DFT results

According to DFT-r2SCAN, Cr2BC (No. 63) has a mean atomic volume of 8.6 Å³/atom.
According to DFT-r2SCAN, LiScCo4 (No. 216) has a net spin moment of 0.96 μ_B/atom.
According to r2SCAN linear response, mean field, HgMn4Te4 (No. 139) (transition: Néel) has a mean-field T_N from linear-response exchange constants of 1021 K.
At the PBEsol against the same mixture level, La2Rh3Ge5 (No. 72) (compare: mixture) shows a PBEsol decomposition energy ΔE_decomp (compound minus competing-phase mixture) of -13 meV per atom.
According to DFT-HSE06, monoclinic fergusonite lutetium orthoniobate has a net spin moment of 0.00 μ_B/atom.
At the r2SCAN+U level, BaNi2O6 (No. 162) shows a net spin moment of 0.22 μ_B/atom.
At the r2SCAN+U level, K3FeIF5 (No. 83) shows a net spin moment of 0.00 μ_B/atom.
At the DFT-HSE06 level, LuSBr (Pmmn) shows a theoretical minimum direct band gap of 3.80 eV.